Q: What does r²SCAN on HSE06 geometries give for Si on Hf's site next to Ta on Hf's site in monoclinic HfO2 [P21/c] (charge 0, spin 1/2, about C1 symmetry, nucleus: O with 1 Si at 1.70 Å and 2 Hf at 2.13 Å, 1.7 Å from the atom with the most spin)?
A: The ¹⁷O quadrupole coupling constant is 2.35 MHz and the site spin magnetisation (Voronoi-cell integration) is 0.041 electrons.

Q: What does r²SCAN on HSE06 geometries give for Mg on the Al site paired with Cu in an interstitial position in sapphire (Al2O3) (charge +1, spin 1/2, about C1 symmetry, nucleus: O with 4 Al at 1.90 to 2.08 Å and 1 Cu at 2.09 Å, 2.09 Å from the atom with the most spin)?
A: The ¹⁷O quadrupole coupling constant is 2.02 MHz and the site spin magnetisation (Voronoi-cell integration) is -0.004 electrons.

Q: What does HSE06 give for Ca on the Y site paired with F on the O site in cubic Y2O3 [Ia-3] (charge -1, spin 1/2, on the Y site with 6 O at a mean 2.28 Å, about C1 symmetry, nucleus: O with 4 Y at 2.21 to 2.30 Å, 4.55 Å from the atom with the most spin) (remark: the sign means little, as η is near 1)?
A: The ¹⁷O quadrupole coupling constant is -1.07 MHz and the ηQ is 0.97.

Task: estimate the r²SCAN on HSE06 geometries result for Bi on the Zr site in baddeleyite (ZrO2) (charge 0, spin 1/2, about C1 symmetry, nucleus: O with 3 Zr at 2.16 to 2.24 Å and 1 Bi at 2.27 Å, 2.27 Å from the atom with the most spin) (remark: this charge is never the stable one).
Answer: ¹⁷O quadrupole coupling constant -2.40 MHz and site spin magnetisation (Voronoi-cell integration) 0.135 electrons

Task: estimate the r²SCAN on HSE06 geometries result for Cl on O's site next to N on O's site in β-Ga2O3 [C2/m] (charge +1, spin 1/2, on the O site with 3 Ga at a mean 1.91 Å and the O site with 3 Ga at a mean 1.87 Å, about C1 symmetry, nucleus: O with 3 Ga at 1.84 to 1.97 Å, 2.67 Å from the atom with the most spin).
Answer: ¹⁷O quadrupole coupling constant 5.14 MHz and site spin magnetisation (Voronoi-cell integration) 0.064 electrons

Task: estimate the PBEsol on HSE06 geometries result for N on the O site paired with P on the Si site in HfSiO4 [I41/amd] (charge -1, spin 1/2, about C1 symmetry, nucleus: O with 1 Si at 1.61 Å and 2 Hf at 2.18 to 2.19 Å, 2.19 Å from the atom with the most spin, the lower in isotropic coupling's size of 2 such) (remark: this charge is never the stable one; not a gapped ground state in this method; the sign means little, as η is near 1).
Answer: ¹⁷O quadrupole coupling constant -2.50 MHz

Task: estimate the r²SCAN on HSE06 geometries result for Al on Hf's site next to Ga on Hf's site in HfZrO4 [Pc] (polar orthorhombic phase, Hf and Zr in alternate (001) planes, charge -1, spin 1/2, about C1 symmetry, nucleus: O with 1 Al at 1.85 Å and 1 Zr at 2.22 Å, with the most spin) (remark: this charge is never the stable one).
Answer: ¹⁷O quadrupole coupling constant -11.1 MHz and site spin magnetisation (Voronoi-cell integration) 0.683 electrons